Formula & Space group & Case & Method & Remark & Result \\
\hline
La2Pt4ZnAg3 & C222, #21 & -2% biaxial strain in the (100) plane & optB86b-vdW & - & density of states within about 0.2 eV of the Fermi level 0.398 states/eV per atom \\
ZrCu2In & Pmmm, #47 & - & r²SCAN & - & calculated band gap 0.00 eV \\
Zn4SeTe3 & P3m1, #156 & - & revTPSS & - & hole mass (harmonic mean over directions) 0.246 m_e \\
Ta2Zr2CN & P3m1 & - & r²SCAN+SOC & - & volume 15.0 Å³/atom \\
Sc2InSe & R3m, #160 & - & DFT-LDA & - & density of states within about 0.2 eV of the Fermi level 0.641 states/eV per atom; mean Fermi velocity 3.380 10⁵ m/s \\
VHfWC3 & P-3m1, #164 & - & r²SCAN & - & density 11.82 g/cm³; mean distance to the nearest neighbour 2.166 Å; lattice constant a 3.103 Å; lattice constant c 15.14 Å; mean distance from the W site to its 6 nearest neighbours 2.180 Å \\
Sr2Ag2AsPO8 & Amm2 & - & r²SCAN+D3(BJ) & doubtful: it includes the strain energy of another functional's geometry & formation energy -2.12 eV/atom \\
SrCu2O2 & I41/amd, #141 & +2% uniaxial strain along [001] & r²SCAN & - & volume 14.6 Å³/atom \\
Rb2MgH4 & I4/mmm, #139 & - & DFT-LDA & - & static dielectric constant 7.4 \\
HfGeO4 & I41/amd, #141 & - & DFT-LDA & - & mean electron effective mass 0.45 m_e \\
Cs2AuP & Cmcm, #63 & - & HSE & - & calculated band gap 1.39 eV \\
TaNb2N & C2/m & - & r²SCAN & - & density of states within about 0.2 eV of the Fermi level 0.494 states/eV per atom; mean Fermi velocity 4.229 10⁵ m/s \\